DFT results

Task: estimate the BEEF-vdW result for Sn substituting for Sb (site 2 of 3) in BiSb3Se4Te2 [P1] (1 in 9).
Answer: ΔE_sub -0.07 eV

Q: What does HSE06 give for O substituting for S in a sheet of Mo2SSe2Te (1 in 6) (remark: doubtful: it includes the strain energy of another functional's geometry)?
A: The ΔE_sub is -0.99 eV.

Task: estimate the PBEsol result for a Si substitutional on Al in ScInAlN₃ [P2/m, #10] (1/4 substitution).
Answer: ΔE_sub 1.92 eV

Task: estimate the SevenNet-0 (machine-learned potential) result for a Zn substitutional on Cu in MgScCu₂ [P4/mmm, #123] (1/16 substitution).
Answer: ΔE_sub -0.17 eV